DFT results

| Crystal | Functional | Remark | Result |
|---|---|---|---|
| hexagonal AlN(10-10)/wurtz-stannite Cu2HgSiS4(110) | r2SCAN+rVV10 with HSE06 band edges | - | valence band step from Cu2HgSiS4 to AlN -1.92 eV; conduction band step from Cu2HgSiS4 to AlN 2.09 eV |
| tetragonal Sn(101) on a zircon-type HfSiO4(100) substrate | r2SCAN+rVV10 with HSE06 band edges | this method failed a lab check: a barrier's change between two metals on one substrate | electron barrier height 2.55 eV; hole barrier height 4.74 eV |
| cubic CdS(111)B covered by cubic Li2S(111), fit 3 | r2SCAN+rVV10 | - | work of separation 0.854 J/m^2; shortest interatomic distance across the interface 2.34 Å; interfacial dipole shift -1.12 eV |
| cubic LiBr(100)/orthorhombic Zn2SnO4(001) [spinel (100)] | r2SCAN+rVV10 with HSE06 band edges | - | valence band step from Zn2SnO4 to LiBr 0.281 eV; conduction band step from Zn2SnO4 to LiBr 3.60 eV |
| Pt3Au/Al2O3 interface | DFT-r2SCAN | a learned potential made the glass | Φm,vac (separated metal slab) 5.32 eV; work of separation with slabs frozen at the interface geometry 0.904 J/m^2 |
| fcc Cu(111) on a rhombohedral LiTaO3(11-20) substrate | r2SCAN+rVV10 with HSE06 band edges | this method failed a lab check: a barrier's change between two metals on one substrate | electron barrier height 1.07 eV; hole barrier height 4.18 eV |
| orthorhombic CaTiO3(001)/perovskite LaRhO3(100) | r2SCAN+rVV10 with HSE06 band edges | - | valence band step from LaRhO3 to CaTiO3 -1.56 eV; conduction band step from LaRhO3 to CaTiO3 0.222 eV |
| β-Ga1.75Al0.25O3–β-Ga1.25Al0.75O3 heterointerface grown on β-Ga1.75Al0.25O3(−201) | a dielectric-dependent hybrid + spin-orbit coupling | - | conduction band step from β-Ga1.75Al0.25O3 to β-Ga1.25Al0.75O3 0.407 eV; calculated bandgap of β-Ga1.75Al0.25O3 5.31 eV; calculated bandgap of β-Ga1.25Al0.75O3 5.82 eV |